First-principles data

SrPdSb (space group P63/mmc) by HSE06 -> calculated band gap 0.0 eV
ordered Al0.25In0.125Ga0.625As0.875Sb0.125 (space group Pm), uniaxial [001] strain of +1%, laterally clamped by HSE06 (remark: doubtful: the result may owe much to the strain of another method's geometry) -> calculated lowest direct bandgap 0.284 eV
FeOCl (space group P2/c), on the lattice of FeOBr by r2SCAN+rVV10 -> magnetization M 0.0 μB per atom
Ba2TaPbO6 (space group P4/mmm) by LAK (remark: doubtful: it includes the strain energy of another functional's geometry) -> heat of formation -2.7 eV/atom
InCuFe2S4 (space group I-42m), (001) biaxial strain, ε = +0.75% by PBEsol -> strain component in the direction normal to (001) -1.121 %
NbCo4Pt (space group F-43m), (001) biaxial strain, ε = +3% by LDA -> V/N 12 A^3/atom
Sr5N2Se2 (space group C2/m), (001) biaxial strain, ε = -3% by HSE06 -> V/N 25 A^3/atom
Hg2Be3Se3Te2 (space group Cm), +1% uniaxial strain along [010] by r2SCAN -> conduction-band effective mass 0.15 m₀
VCrB2 (space group Pm) by LDA (remark: doubtful: it includes the strain energy of another functional's geometry) -> total-energy difference E − E(ordered C2/m) -4.131 meV per atom
carbon diselenide (space group Pa-3) by rVV10 -> V/N 29 A^3/atom
MnPt3 (space group P6_3/mmc), in the MnFe3 lattice by r2SCAN -> compression modulus 426 GPa
CeIrAl4Ga2 (space group P4/mmm) by vdW-DF2 -> density of states within about 0.2 eV of the Fermi energy 1.217 states/eV per atom